Calculated properties

| Compound | Symmetry | Functional | Elastic constant (C46) [GPa] |
|---|---|---|---|
| monoclinic Hf₄CN₂ | C2/m, monoclinic | r2SCAN meta-GGA | -8.2 |